Simulation summary

single silver atom on the (100) face of rhodium | transition-state theory on RPBE with r²SCAN+rVV10's prefactor (remark: the same calculation in r2SCAN+rVV10 missed its lab check on barriers) | Γ_hop per path in the easiest direction at 25 °C: 1.8e+06 s⁻¹ | Γ_hop per path in the easiest direction at 100 °C: 3.1e+07 s⁻¹ | Γ_hop per path in the easiest direction at 250 °C: 7.7e+08 s⁻¹ | Γ_hop per path in the easiest direction at 400 °C: 4.6e+09 s⁻¹